formula; symmetry; case; theory; remark; result
RhZn2Ga; P63/mmc, hexagonal; (0001) surface plane, 4.0 Å thick; PET-OMat-S (machine-learned potential); -; surface formation energy 1.02 J/m2
SrCaTe4; P4/nbm; (100) surface, 10.3 Å film; GGA-PBEsol; -; IP 4.80 eV
YZnSbO; P4/nmm, tetragonal; (1 0 0) surface plane, 6.1 Å thick; r²SCAN; doubtful; work function Φ 3.13 eV
Sr2Sn3O8; C2/m, monoclinic; (1 1 0) surface plane, 5.6 Å thick; r²SCAN; -; IP 5.53 eV
CaTi2Ir3; P4/mmm; -; GGA-PBEsol; -; "DOS within ~0.2 eV of EF 0.544 states/eV per atom; polycrystalline shear modulus in the Voigt-Reuss-Hill approximation 73.71 GPa; isotropic Young's modulus in the Voigt–Reuss–Hill (VRH) scheme 191.1 GPa; C11 264.6 GPa; C12 77.04 GPa; C13 114.7 GPa"
Ba4AuPSeS; Pm, monoclinic; -; r²SCAN; -; enthalpy of formation -1.68 eV/atom
Mg3Au2In; Pmc21; (110) surface, 7.9 Å film; GGA-PBEsol; doubtful; DOS within ~0.2 eV of EF 0.362 states/eV per atom
antiperovskite Sr3SnO; Pm-3m; Ag substituting for Sr, 1 in 24; HSE; -; "theoretical maximum gap around the Fermi energy 0.306 eV; theoretical electronic gap between occupied and empty levels 0.000 eV"
TiNbPdZn; P4mm, tetragonal; neutral oxygen interstitial defect, supercell size: 32 atoms; GGA-PBEsol; -; DOS within ~0.4 eV of EF 0.717 states/eV per atom
InGa2P2Sb; Imm2; -; GGA-PBEsol; -; θD from elastic constants 298.4 K
Sc3MnS6; R3, rhombohedral; substitutional yttrium impurity at the scandium site (site 1 of 3), 1 out of 9; HSE; -; "DOS within ~0.4 eV of EF 0.237 states/eV per atom; spin polarization ratio near the Fermi energy 99.19 %; net μ_spin per cell 12 μB; maximum local spin moment 4.268 μB"
PtAuAgZn; P4mm; (110) surface, 8.1 Å film; HSE; doubtful: it includes the strain energy of another functional's geometry; surface formation energy 1.21 J/m2
Co4AgSe8; I-4m2, tetragonal; neutral antisite silver on the cobalt sublattice, supercell size: 26 atoms; HSE; -; DOS within ~0.4 eV of EF 0.331 states/eV per atom
ZrSnSe4; -; neutral selenium-site vacancy (site 2 of 3) in a sheet, supercell size: 36 atoms; HISS; -; "theoretical maximum gap around the Fermi energy 0.985 eV; theoretical electronic gap between occupied and empty levels 0.985 eV"
NaMgSb; P4/nmm, tetragonal; (0 0 1) surface plane, 7.6 Å thick; GGA-PBEsol; -; theoretical smallest valence-to-conduction band gap at the same k-point 1.335 eV
CoNi3Ag2Sb8; Cm, monoclinic; -; GGA-PBEsol; -; "DOS within ~0.4 eV of EF 0.475 states/eV per atom; enthalpy of mixing ΔH_mix from the R-3m end members Co2AgSb4 and Ni2AgSb4 8.562 meV atom⁻¹"